With RPBE on r2SCAN geometries, we obtain for one impact of a neutral 50 eV Ar atom on silicon (111) terminated atop every surface silicon atom by hydrogen, with 5.2 hydrogen per nm² exchanged for chlorine (incident at 0° to the surface normal, trajectory 1.16 Å from Cl (height 2.0 Å above the top) and 1.16 Å from Si (depth 0.1 Å below the top), 0 K slab, snapshot at peak projectile force) (remark: not checked against measurements; one trajectory, not a mean) a potential energy relative to the slab at rest and the projectile at infinity of 13.54 eV.

Calculations on HCO adsorbed on Ru(0001) precovered with 5.9 Cl per nm² (1.02 nm² cell) with r2SCAN+rVV10//rev-vdW-DF2 (remark: the same calculation in rev-vdW-DF2 missed its lab check on clean surfaces) yield a formation energy relative to CH$_{4}$(g), H$_{2}$O(g) and H$_{2}$(g) of 1.51 eV.

Calculations on one N2 molecule in amorphous WO3 (at one cell's bottleneck, centred 2.89 Å from the nearest atom of the undisturbed glass, closest contact N to O 3.00 Å) with r2SCAN on r2SCAN+rVV10 geometries (remark: not checked against measurements; a learned potential made the glass; its cells are open ones, with large voids; what the saddle joins is unconfirmed; a lower path may be missing; the top is approximate, as no saddle converged) yield an E$_{a}$ for permeation (highest transition state on the easiest route through the glass vs. the free gas) of -0.02 eV.

Calculations on Ge–Si bond cleavage in GeH$_{2}$(SiH$_{3}$)-SiH$_{3}$ (a cluster model of SiGe) by HF$_{2}$⁻ in aqueous solution (1 explicit waters beyond the reactants, c(etchant) = 1 mol/L, direct, no adduct) with r2SCAN-D4/SMD//B3LYP-D4 (remark: this method missed its lab check; with so few waters the separated reactants lie too high, so the etchant seems too reactive) yield a Gibbs energy change ΔG for forming the prereaction complex from the separated reactants at 25 °C of 30.4 kJ/mol, a Gibbs energy of the transition state relative to the separated reactants (Si-F forms, Ge-F forms, Ge-Si breaks and H transfer, 25 °C) of 152.8 kJ/mol and a Gibbs energy ΔG of the post-reactive complex relative to the reactants at infinite separation (25 °C) of 29.7 kJ/mol.

With harmonic transition-state theory on rev-vdW-DF2, we obtain for SiCl$_{3}$F(ads) → SiCl$_{3}$(ads) + F(ads) on CoSi$_{2}$(110) with mixed Co/Si termination (remark: this method missed its lab check on barriers; the path may rise further; only an estimate, as no saddle converged) a log10 of the forward rate constant in s⁻¹ at 200 °C of 4.7, a log10 of the forward rate constant in s⁻¹ at 300 °C of 6.0, a log10 of the forward rate constant in s⁻¹ at 400 °C of 6.9, a log10 of the reverse rate coefficient in s⁻¹ per surface site at 300 °C, for unit coverages of the reacting species of 0.6 and a log10 of the reactive sticking probability at 300 °C of -6.9.

Calculations on the reaction CHCHCHC* → CCHCHC* + H* on Ir(100) with harmonic transition-state theory on r2SCAN+rVV10//rev-vdW-DF2 (remark: the same calculation in rev-vdW-DF2 missed its lab check on barriers) yield a log10 of the forward rate constant in s⁻¹ at 200 °C of 9.0, a log10 of the forward rate constant in s⁻¹ at 300 °C of 9.8, a log10 of the forward rate constant in s⁻¹ at 400 °C of 10.4 and a log10 of the reverse rate coefficient in s⁻¹ per surface site at 300 °C, for unit coverages of the reacting species of 5.6.

With r2SCAN on HSE06 geometries, we obtain for the Y$_\text{Al}$–C$_\text{Al}$ complex in alpha-aluminum(III) oxide (charge +2, spin 1/2, about C1 symmetry, nucleus: Al with 6 O at 1.82 to 2.00 Å, 1.82 Å from the atom with the most spin) a ²⁷Al quadrupolar coupling constant of -4.60 MHz and a spin-up minus spin-down electron count in the atom's Voronoi cell of -0.006 electrons.

With r2SCAN+rVV10, we obtain for a short-circuited V(111)/Hf$_{0.5}$Zr$_{0.5}$O$_{2}$(001)/V(111) capacitor with a polar Pca2_1 film (8 cation planes thick, ordered alloy, bcc V strained to fit the film, abrupt single-domain model, polarization counted from cubic fluorite, planes counted from the interface that the polarization points away from) (remark: not checked against measurements; an electrode reconstructed) a cation–anion polar displacement along the film normal in cation plane 2 of 0.30 angstrom, a cation–anion polar displacement along the film normal in cation plane 3 of 0.30 angstrom, a cation–anion polar displacement along the film normal in cation plane 4 of 0.30 angstrom, a cation–anion polar displacement along the film normal in cation plane 5 of 0.30 angstrom, a cation–anion polar displacement along the film normal in cation plane 6 of 0.30 angstrom and a cation–anion polar displacement along the film normal in cation plane 7 of 0.29 angstrom.

With RPBE on r2SCAN geometries, we obtain for the point defect Be$_\text{Ni}$ in NiSi (nickel monosilicide) in Pnma, No. 62 (remark: not checked against measurements) a defect formation energy of dissolved Be, chemical potentials fixed by bulk Be and bulk Ni of 1.84 eV.

With ωB97M-V//ωB97X-D3(BJ), we obtain for the gas-phase dissociative electron attachment e⁻ + MgCl(NEtMe) → MgCl + NEtMe⁻ (remark: not checked against measurements) a reaction threshold energy from thermochemistry at 0 K of 2.39 eV.

Calculations on an O atom (of a hydroxyl; neighbours In at 2.09 Å (which has 6 O), In at 2.19 Å (5 O); H at 0.976 Å; 0.98 Å from the defect) at interstitial H (charge +1; as a hydroxyl; nearest metals Zn at 2.5 Å, In at 2.6 Å, In at 2.6 Å, In at 3.3 Å and Zn at 3.4 Å) in a-In–Ga–Zn–O with cation ratio In:Ga:Zn = 4:1:1 (spectral broadening 1 eV, measured ZnO peak used as the energy calibration standard) with LAK with a full core hole on r2SCAN geometries (remark: not checked against measurements; a learned potential made the glass) yield a σ$_{peak}$ (O K-edge absorption, 1st of 2 peaks) of 1.15 Mb and an O K-edge absorption cross section at the 2nd of 2 peaks of 1.01 Mb.

Calculations on hydrolysis of the Zr–O bond in the ZrO$_{2}$ cluster model Zr(OH)$_{3}$-OZr(OH)$_{3}$ by H2O in aqueous solution (1 extra explicit H2O, pure water, hydrolysis) with PBE0-D3(BJ)/SMD//B3LYP-D4 (remark: this method missed its lab check; includes the metal's uptake of water; the metal may hold too few waters; forms with a further bridge, which can be much lower, were left out) yield a Gibbs energy change ΔG for forming the prereaction complex from the separated reactants at 25 °C of -21.0 kJ/mol, a ΔG(separated reactants → TS) at 25 °C for Zr–O rupture of 25.0 kJ/mol and a Gibbs energy ΔG of the post-reactive complex relative to the reactants at infinite separation (25 °C) of 18.8 kJ/mol.